First-principles data

[LDA] Sn2Ge2SSeTe2 in Pm, 2 + 2 superlattice: bulk elastic modulus = 39 GPa